First-principles data

gas-phase ion-pair formation e⁻ + GaCl2(iPr-amd) → GaCl2⁻ + iPr-amd⁺ (rearranged) + e⁻, iPr-amd: N,N'-diisopropylacetamidinato; PBE0-D3(BJ)//ωB97X-D3(BJ) (remark: not checked against measurements); thermochemical threshold at 0 K: 6.77 eV
gas-phase dissociative electron attachment e⁻ + SbCl2(NEtMe) → SbCl2⁻ + NEtMe; r²SCAN-D4//ωB97X-D3(BJ) (remark: not checked against measurements; a ground state's spin is unsure); thermochemical threshold at 0 K: 0.43 eV
gas-phase dissociative electron attachment e⁻ + Y(iPr)Cl2 → Y(iPr)Cl + Cl⁻; CCSD(T)//ωB97X-D3(BJ) (remark: not checked against measurements); thermochemical threshold at 0 K: 1.86 eV
the gas-phase dissociative electron attachment e⁻ + Co(tBu-dad)2 → Co(tBu-dad) + tBu-dad⁻, tBu-dad: 1,4-di-tert-butyl-1,4-diazabutadiene; PBE0-D3(BJ)//ωB97X-D3(BJ) (remark: not checked against measurements; a ground state's spin is unsure); thermochemical threshold at 0 K: 3.20 eV
the gas-phase dissociative ionization e⁻ + CuCp(PH3) → Cu(PH3) + Cp⁺ + 2 e⁻; CCSD(T)//ωB97X-D3(BJ) (remark: not checked against measurements); thermochemical threshold at 0 K: 12.44 eV
gas-phase dissociative ionization of the TiCl$_4$–tetrahydrofuran complex to TiCl$_4$⁺, free neutral THF and 2 electrons, thf: tetrahydrofuran; ωB97M-V//ωB97X-D3(BJ) (remark: not checked against measurements); thermochemical threshold at 0 K: 11.93 eV
gas-phase dissociative electron attachment e⁻ + WCl5(NHtBu) → WCl5 + NHtBu⁻; PBE0-D3(BJ)//ωB97X-D3(BJ) (remark: not checked against measurements); thermochemical threshold at 0 K: 1.55 eV
the gas-phase ion-pair formation e⁻ + CoCp(py) → CoCp⁻ + pyridine⁺ + e⁻, py: pyridine; PBE0-D3(BJ)//ωB97X-D3(BJ) (remark: not checked against measurements; a structure keeps a stray imaginary mode); thermochemical threshold at 0 K: 9.64 eV